Computed values

Neutral antisite Sb on the In sublattice in InGa3N2Sb2 (space group R3m) (32-site supercell) was studied in r²SCAN, where its mean radial shift ⟨Δr⟩ of the defect's first neighbours (negative if inward) equals 0.042 Å and its largest atomic shift in the host crystal equals 0.313 Å.